Calculated properties

Compound; Case; Theory; Remark; Infrared intensity (per cell, field normal to the surface) [km/mol]
H-covered Ge(001)-2×1; "band of the rock of GeH2 bonded to two Ge (one mode per cell) at the reacting site before the step H* + H* → H2(g) (with both atoms from the first of two neighbouring top atoms that aren't dimerised (GeH-H and GeH-H); each site atom also has an outer H), 2.6 nm² cell"; rev-vdW-DF2; not checked against measurements; 0.0